Computed values

triclinic TlHHfF6 (space group P1) / LDA (remark: doubtful: it includes the strain energy of another functional's geometry) / formation energy: -3.0 eV per atom
tetragonal ordered HfIn0.5Al0.5 (space group I-4m2) / HSE06 (remark: doubtful: it includes the strain energy of another functional's geometry) / formation energy: -0.3 eV per atom